DFT results

ωB97X-D3(BJ) run on protonolysis reaction InF₃(g) + CH₃OH(g) → In(CH₃O)F₂(g) + HF(g) finished: change in entropy from reactants to products at 298 K and 1 bar = 0.5 J/(mol K), ΔZPE_rxn = -6.3 kJ/mol